## amorphous In-Zn-O with In:Zn = 1:1, 36 In atoms, melt-quench model no. 5, without defects
r2SCAN with semicore states results
remark: such values missed their lab check, which had only other elements; a learned potential made the glass
mean absolute ¹¹⁵In quadrupolar coupling constant C_Q over all sites: 193 MHz
average magnitude of C_Q(¹¹⁵In) for the 16 In atoms bonded to 5 O: 216 MHz
average magnitude of C_Q(¹¹⁵In) for the 19 In atoms bonded to 6 O: 171 MHz

## reaction IrCp(CO)2* + O* → IrCp(CO)* + CO2* on Ir(111) precovered with 7.4 O per nm², lateral cell area: 1.61 nm²
rev-vdW-DF2 results
remark: this method missed its lab check on clean surfaces' barriers; the barrier may be far too high, as the path may not begin at the reactant's lowest pose
activation energy relative to the separately adsorbed reactants: 1.09 eV

## α-cristobalite SiO₂(101) with a surface chlorine density of 4.9 nm⁻², etch step (*O)3SiCl + HF(g) + HF(g) → (*O)2SiClF + *OH + HF(g) (HF breaking the Si-O back bond, with a second HF as the proton's relay), 1.63 nm² slab model
HSE06-D3(BJ)//r2SCAN+rVV10 results
computed electronic gap of the starting thin slab model, counting surface states: 7.76 eV
E_HOMO − E_vac of the slab before reaction: -9.27 eV
vacuum-aligned LUMO level of the starting slab: -1.51 eV
computed thin-slab band gap including surface states after the reaction step and removal of any gaseous product: 7.62 eV
slab HOMO energy vs. vacuum after reaction, with any gas-phase product removed: -9.08 eV
E_LUMO of the reacted slab (E_vac = 0, any gas product removed): -1.45 eV

## zinc-blende GeSi [F-43m], Rh on Ge's site, ordered model, neutral, 1 unpaired electron
r2SCAN + T-matrix and Boltzmann transport results
remark: this method missed its lab check; leaves out scattering by the defect's spin or reorientation; rough, as its electronic state depends on the k-points; the real, disordered material conducts heat much less well
number density of defects degrading the 300 K lattice thermal conductivity by 10%: 6e+17 cm^-3
number density of defects degrading the 300 K lattice thermal conductivity by 50%: 1.8e+19 cm^-3

## amorphous In-Zn-O with In:Zn = 2:1, O atom (bonded to 3 In at 2.05 to 2.15 Å), melt-quench model no. 6, without defects
LAK on r2SCAN geometries results
remark: such values missed their lab check; a learned potential made the glass
¹⁷O NMR quadrupolar coupling parameter C_Q: 2.84 MHz

## amorphous In-Ga-O with In:Ga = 1:2, O atom (neighbours Ga at 1.84 Å (which has 4 O), Ga at 1.88 Å (5 O), In at 2.23 Å (6 O)), no defects, quench no. 4, restructured to lower energy, spectral broadening 1 eV, energy calibration based on the experimental peak position of ZnO
r2SCAN with half a core hole results
remark: such values missed their lab check; a learned potential made the glass
leading-edge position of the O K-edge XAS at σ_abs = 0.25 Mb: 531.95 eV
center of gravity of the O K-edge absorption from 528 to 548 eV: 538.90 eV
O K-edge XAS peak position (1st of 4 peaks): 534.1 eV
E_peak (O K-edge XAS, 2nd of 4 peaks): 536.9 eV
energy of the 3rd of 4 peaks in the O K-edge XAS spectrum: 538.8 eV
energy position of peak 4 of 4 in the O K-edge X-ray absorption near-edge structure: 543.6 eV

## gaseous MoCl5(AsH3), name: (arsine)pentachloromolybdenum
G0W0@ωB97X-D3(BJ)//ωB97X-D3(BJ) results
remark: not checked against measurements
binding energy of occupied level 7, counted from the highest, with levels of like energy grouped: 12.7 eV
binding energy of occupied level 8, counted from the highest, with levels of like energy grouped: 13.2 eV
binding energy of occupied level 9, counted from the highest, with levels of like energy grouped: 13.4 eV
binding energy of occupied level 10, counted from the highest, with levels of like energy grouped: 14.0 eV
binding energy of occupied level 11, counted from the highest, with levels of like energy grouped: 14.1 eV
binding energy of occupied level 12, counted from the highest, with levels of like energy grouped: 14.6 eV

## Si, substitutional Au atom next to the Cr interstitial, charge -1, spin 2, about Cs symmetry, nucleus: Si with 4 Si at 2.32 to 2.42 Å and 1 Cr at 2.51 Å, 2.51 Å from the atom with the most spin
r2SCAN on HSE06 geometries results
remark: sensitive to the k-mesh; the isotropic part lacks core polarization
²⁹Si Fermi contact term: 10.0 MHz
anisotropic HF interaction constant b for ²⁹Si (defined by A∥ = a + 2b): 1.18 MHz